formula, system, method, remark, XPS chemical shift of Hf 4f7/2 from the substrate component [eV]
clean (-111) face of HfO2 in the monoclinic phase, "surface Hf atom (bonded to 6 O, and to N of the adsorbate; 0.8 Å below the adsorbate-free surface's top heavy atom; one of 2 alike) beside intact adsorbed Ta(NMe2)5, θ = 0.76 nm⁻²", PBEsol ΔSCF on r²SCAN+rVV10 geometries, "its lab check passed, but had no case like this; partly dissociated, with a bond stretched by over 18%; less sure for a transition metal in a compound", -0.12